Formula & Case & Method & Remark & Result \\
\hline
reaction Ru(Me-amd)2* → Ru(Me-amd)* + Me-amd* on Ru(0001) & Me-amd: N,N'-dimethylacetamidinate & RPBE//rev-vdW-DF2 & the top lies below the separated reactants or products & activation barrier from the adsorbed reactant -0.27 eV \\
the reaction BH2OC(CF3)(CHC(CF3)(O))* → BHOC(CF3)(CHC(CF3)(O))* + H* on Ir(211) & - & harmonic transition-state theory on r2SCAN+rVV10//rev-vdW-DF2 & the same calculation in rev-vdW-DF2 missed its lab check on barriers; a bond is so stretched that an adsorbate may be little more than its pieces; the barrier may be far too high, as the path may not begin at the reactant's lowest pose & log10 of the forward rate constant in s⁻¹ (200 °C) 9.7; log10 of the forward rate constant in s⁻¹ (300 °C) 10.2; log10 of the forward rate constant in s⁻¹ (400 °C) 10.6 \\
amorphous In-Ga-Zn oxide (In:Ga:Zn = 3:1:2) & In atom (bonded to 5 O; 3.30 Å from the defect) at an O vacancy holding two H (charge 0; as two H on metals; the missing O was bonded to 4 In; nearest metals In at 1.9 Å, In at 2.2 Å, In at 2.4 Å, In at 2.4 Å and Ga at 3.4 Å) & HSE06 on r2SCAN geometries & such values missed their lab check, which had only other elements; a learned potential made the glass & quadrupole coupling C_Q of ¹¹⁵In -127 MHz \\
initially bare W(110), after adsorbing 21.2 H per nm² & reaction H(g) → H(surface), 0.85 nm² cell & rev-vdW-DF2//r2SCAN+rVV10 & r2SCAN+rVV10 missed its lab check & mean reaction energy (from zero up to this coverage) -2.95 eV \\
single W atom on freestanding pristine monolayer 1H-NbS2 & - & r2SCAN+rVV10 on rev-vdW-DF2 geometries & this method missed its lab check; noisy, as this method makes the sheet falsely magnetic & binding energy (at its deepest site, against the free atom, positive if bound) 6.37 eV; energy relative to the free atom (at the transition state for passing through) -3.75 eV \\
interstitial molecular O2 in amorphous In-Ga-Zn-O with In:Ga:Zn of 1:3:6 & next to a cavity, relaxed structure at charge 0: triplet O2 bound to Zn through one O at 2.43 Å, second O not metal-bound & DD-PBE0 & a learned potential made the glass; not checked against measurements, and a related check on crystals missed; one site in one model & transition level below conduction band (0/-2) 1.11 eV; transition level below conduction band (0/-1) 1.41 eV; transition level below conduction band (-1/-2) 0.81 eV \\
SiMe3(OEt) adsorbed on amorphous Si2N2O with 1.7 NH2, 3.4 OH and 3.4 NH per nm² & molecular adsorption, coverage 0.85 nm⁻² & r2SCAN+rVV10 & one small patch, and a learned potential made the glass; the surface is metastable, as it has a lower form & shortest hydrogen bond (O-H···O, from the surface's H to the acceptor) 1.96 Å; largest change in Si-O bond length on adsorption 0.022 Å; largest change in C-O bond length on adsorption 0.019 Å; largest change in Si-C bond length on adsorption -0.011 Å \\
Cl substituting for Si at the coincidence interface of tetragonal WSi2(110) with Ta-terminated WC-type TaN(0001) & most stable site, one solute atom per 0.71 nm², matched at 4:9 surface cells, rotated by 0.2°, TaN strained by 3.1% and 2.3% & r2SCAN meta-GGA & an idealized interface, with no sites tried inside the TaN & shortest Cl-Ta distance from the solute 2.33 Å; shortest Cl-W distance from the solute 2.43 Å; shortest Cl-Si distance from the solute 2.63 Å; shortest Cl-N distance from the solute 2.94 Å; Bader charge of the Cl solute -0.88 e; Voronoi volume of the Cl solute 14.9 Å³ \\
H-terminated Ge(110) (one H per surface Ge atom) & etch step (*Ge)(*GeH)GeF2 + HF(g) → (*Ge)GeF3 + *GeH2 (HF breaking the Ge-Ge chain bond; once the site has reacted with 1 HF), 1.36 nm² slab model & r2SCAN+rVV10 & - & zero-point correction to the activation barrier (from the adsorbed state) -0.14 eV; zero-point correction to the transition-state energy (relative to the separated reactants) -0.07 eV; zero-point correction to the adsorption energy before reaction 0.07 eV; zero-point correction to the reaction energy (from the separated reactants to the product) 0.03 eV \\
aqueous reaction with reactants H2O and SiCl(OH)2(NHSiH3) and products SiH3(NH2) and SiCl(OH)3 & 1 M in pure H2O, no dissociation, no explicit solvent waters & PBE0-D3(BJ)/SMD//B3LYP-D4 & checked against only a few measurements & Gibbs energy of reaction at 25 °C -31.5 kJ/mol \\
fluorosilicate glass (SiOF) with 7% F (modelled as Si36F8O68) & reaction Si-F + H2O → Si-OH + HF of one molecule with one Si-F bond, mean over 3 typical bonds & r2SCAN+rVV10 & barely checked against measurements; the glass is a bond-switching model; probably about 0.2 eV too low, to judge by coupled cluster on molecules & transition-state energy (relative to the free gas and the empty glass) 0.87 eV; activation barrier (from the molecule's lowest state beside the bond) 1.22 eV \\
a-SiO2 (4.1 OH/nm²) & Cl atom (in Cl4HOSi2; bonded to Si; one of 4 alike) of the adsorbed product of the step O-Si(SiCl3)Cl2* + H2O → O-Si(SiCl3)Cl(OH)* + HCl (earlier: Si2Cl6 binds at O-H and loses Cl as HCl; SiCl3 = trichlorosilyl), adsorbed at a surface density of 0.69 × 10¹⁴ per cm² & HSE06 ΔSCF on r2SCAN+rVV10 geometries & not checked against measurements; one small patch, and a learned potential made the glass; the surface is metastable, as it has a lower form; the product may have lower forms & core-level Cl 2p3/2 binding-energy shift (relative to Cl bonded to Si in gaseous Si2Cl6) -0.70 eV \\